Simulation summary

crystal & symmetry & theory & volume-normalized absorption cross section of a small nanosphere in water (400–700 nm) [μm²/μm³] & volume-normalized absorption cross section of a small nanosphere in water (700–1350 nm) [μm²/μm³] \\
\hline
tetragonal Sn$_3$Ir$_4$MgLa$_2$ & P$\bar{4}$m2, #115 & r²SCAN & 15 & 6.1 \\
orthorhombic Al$_3$PdSr & Pnma, #62 & r²SCAN & 16 & 6.4 \\
cubic Cr$_4$WSc & F$\bar{4}$3m, #216 & r²SCAN & 8.1 & 2.1 \\
cubic Rh$_3$LaC & Pm$\bar{3}$m, #221 & r²SCAN & 11 & 3.8 \\
monoclinic La$_4$Sb$_2$PSe & P2/m, #10 & r2SCAN+rVV10 & 11 & 4.1 \\
tetragonal InZnHf$_2$ & P4/mmm, #123 & r²SCAN & 17 & 7.0 \\
Cu2BeGeSe4 & I-42m & r²SCAN & 7.0 & 3.5 \\
tetragonal Ga$_3$Pt$_4$Ca$_2$As & P$\bar{4}$m2, #115 & r²SCAN & 25 & 3.5 \\
Ni3RhAl4 & P4/mmm & r²SCAN & 22 & 7.2 \\
rhombohedral Au$_3$Pd$_3$Sc & R$\bar{3}$, #148 & r²SCAN & 15 & 5.4 \\
monoclinic TaHf$_2$Sc$_3$N$_6$ & C2/m, #12 & r²SCAN & 52 & 2.5 \\
tetragonal Au$_9$Ag$_2$Ge & P4/mmm, #123 & r²SCAN & 24 & 2.6 \\
PrGa & Cmcm & r²SCAN & 16 & 7.2 \\
orthorhombic Pt$_3$PdMo$_2$ & Pmm2, #25 & r²SCAN & 7.1 & 3.2 \\
tetragonal Zn$_4$Ca & I4/mmm, #139 & r²SCAN & 27 & 2.9 \\
monoclinic Ga$_3$Mg$_9$La & C2/m, #12 & r²SCAN & 11 & 2.5 \\
orthorhombic Ag$_3$MgBa$_4$ & Pmm2, #25 & r²SCAN & 45 & 7.1 \\
tetragonal ordered Mg$_{0.5}$Zn$_{0.5}$Ag & I$\bar{4}$m2, #119 & r²SCAN & 13 & 2.3 \\
tetragonal GaPd$_3$Mg$_4$ & P4/mmm, #123 & r²SCAN & 21 & 2.5 \\
Pd4PtAu4 & I4/mmm & r²SCAN & 20 & 4.0 \\
tetragonal Pt$_2$Mg$_2$Ba & I4/mmm, #139 & r²SCAN & 21 & 8.3 \\
hexagonal PdHfAs & P$\bar{6}$2m, #189 & r²SCAN & 13 & 5.9 \\
AgCu3S3 & R-3 & r²SCAN & 13 & 26 \\
Y3RuGa3Si2 & P-62m & r²SCAN & 9.0 & 3.7 \\